According to harmonic transition-state theory on rev-vdW-DF2, Mo(cyclo-CCHCHCHCH)(CH2CHCH2)(CO)2* → Mo(CH2CHCH2)(CO)2* + cyclo-CCHCHCHCH* on Mo(110) (remark: this method missed its lab check on barriers; an adsorbate's ring lies on the surface, and has nearly left its metal) has a log10 of the forward rate constant in s⁻¹ (200 °C) of 8.5, a log10 of the forward rate constant in s⁻¹ (300 °C) of 9.2 and a log10 of the forward rate constant in s⁻¹ (400 °C) of 9.8. At the rev-vdW-DF2 level, an isolated B adatom on the clean, Ti-terminated TiN(111) surface (remark: not checked against measurements) shows an adsorption energy from the free atom (negative if bound) of -5.614 eV. According to rev-vdW-DF2, the band of the Si-O stretch of O bonded to Ru and Si (mixed with the Si-O stretch of OH bonded to Si; one mode per cell) at the reacting site after the step O-Ru(C5H5)* + HCOOH → O-Ru(O2CH)* + CpH (earlier: RuCp2 binds at O-H and loses Cp as CpH) on Q³ α-cristobalite SiO2(101) surface (4.9 SiOH nm⁻²) (cell covering 1.6 square nanometres) (remark: the product may have lower forms) has a mean length of the stretching bonds of 1.632 Å. At the RPBE on rescaled r2SCAN geometries level, a free-standing 1.06 nm diameter [2-1-10] nanowire of Cu2Al3 (space group P-3m1) (25 atoms per repeat, as Al15Cu10) (remark: not checked against measurements; run without spin, though it may be magnetic) shows an excess energy over the bulk crystal (0 K) of 0.444 eV/atom and an excess energy per nominal surface area (0 K) of 1.25 J/m².